Calculated properties

Calculations on a PKA on the C sublattice of silicon carbide (F-43m, cubic) (bonded to 4 Si, 184-atom cell at 0 K, kicked along [0.32 -0.48 1], 26° from pointing at a bonded neighbour, on a line that passes 0.8 Å from the Si atom 1.7 Å ahead, one trajectory after a recoil of 39.1 eV) with r²SCAN (remark: not checked against measurements) yield an energy stored in the relaxed damage of 11.66 eV.
With r2SCAN molecular dynamics, we obtain for a PKA on the Si sublattice of silica (α-quartz structure, bonded to 4 O, 180-atom cell at 0 K, kicked along [-0.76 1 -0.24 0.7], 9° from pointing at a bonded neighbour, on a line that passes 0.2 Å from the O atom 1.6 Å ahead) (remark: not checked against measurements) an energy stored in the relaxed damage (after a recoil of 29.7 eV) of 8.96 eV.
With r2SCAN molecular dynamics, we obtain for a PKA on the Ge sublattice of SiGe (F-43m, cubic) (bonded to 4 Si, 144-atom cell at 0 K, kicked about 3° off [111], 68° from pointing at a bonded neighbour, on a line that passes 2.1 Å from the Si atom 4.1 Å ahead) (remark: not checked against measurements) an energy stored in the relaxed damage (after a recoil of 13.1 eV) of 7.09 eV and an energy stored in the relaxed damage (after a recoil of 14.3 eV) of 7.09 eV.
Calculations on a PKA on the N sublattice of aluminum nitride (P63mc, hexagonal) (wurtzite structure, bonded to 4 Al, 192-atom cell at 0 K, kicked about 3° off [000-1], 3° from pointing at a bonded neighbour, on a line that passes 0.1 Å from the Al atom 1.9 Å ahead, one trajectory after a recoil of 117 eV) with RPBE on r2SCAN geometries (remark: not checked against measurements) yield an energy stored in the relaxed damage of 11.70 eV.
Calculations on a PKA on the C sublattice of carbon (Fd-3m, cubic) (bonded to 4 C, 184-atom cell at 0 K, kicked along [-1 0.19 0], 47° from pointing at a bonded neighbour, on a line that passes 0.7 Å from the C atom 3.5 Å ahead) with r2SCAN molecular dynamics (remark: not checked against measurements; run without spin, though a magnetic state lies lower) yield an energy stored in the relaxed damage (after a recoil of 35.7 eV) of 18.77 eV.
With RPBE on r2SCAN geometries, we obtain for a PKA on the Mg sublattice of magnesium oxide (Fm-3m, cubic) (bonded to 6 O, 184-atom cell at 0 K, kicked along [-0.03 0.87 1], 41° from pointing at a bonded neighbour, on a line that passes 0.2 Å from the Mg atom 3.0 Å ahead, one trajectory after a recoil of 39.1 eV) (remark: not checked against measurements; may depend on the cell's size, as an interstitial ended nearer an image of its vacancy) an energy stored in the relaxed damage of 10.22 eV.
With HSE06 on r2SCAN geometries, we obtain for a recoiling N atom in Si3N4 (β-Si3N4 structure, on a threefold axis, bonded to 3 Si, 182-atom cell at 0 K, kicked along [-0.73 0.22 0.51 1], 40° from pointing at a bonded neighbour, on a line that passes 0.4 Å from the Si atom 4.3 Å ahead, one trajectory after a recoil of 15.7 eV) (remark: not checked against measurements) an energy stored in the relaxed damage of 6.08 eV.
Calculations on a recoiling O atom in HfO2 (monoclinic baddeleyite structure, axes a < b < c, β = 99°, bonded to 3 Hf, 192-atom cell at 0 K, kicked about 3° off the line of one of its bonds, away from that neighbour, 33° from pointing at a bonded neighbour, 112° from the c axis, on a line that passes 1.0 Å from the O atom 2.3 Å ahead, one trajectory after a recoil of 29.7 eV) with RPBE on r2SCAN geometries (remark: not checked against measurements) yield an energy stored in the relaxed damage of 4.73 eV.
Calculations on a PKA on the O sublattice of alumina (corundum structure, bonded to 4 Al, 190-atom cell at 0 K, kicked about 3° off [-1010], 48° from pointing at a bonded neighbour, on a line that passes 0.1 Å from the O atom 2.5 Å ahead, one trajectory after a recoil of 22.6 eV) with PBEsol on r2SCAN geometries (remark: not checked against measurements) yield an energy stored in the relaxed damage of 10.54 eV.